Simulation summary

Task: estimate the HSE06 defect and phase energies in mass action result for InSe with Cd impurities at 10^17.5 cm⁻³, grown at 600 °C under conditions corresponding to 0 on a scale from anion-poor (0) to anion-rich (1).
Answer: supersaturation Δμ -0.107 eV